Calculated properties

## Al substituting for Co at the coincidence interface of B20 CoSi(001) with N-terminated TiN(111), one solute atom per 1.15 nm², matched at 6:15 surface cells, rotated by 0°, TiN strained by 1.5% and -2.4%
DFT-r2SCAN results
remark: not checked against measurements; an idealized interface, with no sites tried inside the TiN; r2SCAN probably overstates its magnetism; may not be fully relaxed; the host has moments that may be an artifact; the interface was relaxed in a higher electronic state
bulk-to-surface segregation energy (substitutional in CoSi to the TiN fracture face, negative when the surface is preferred): -2.98 eV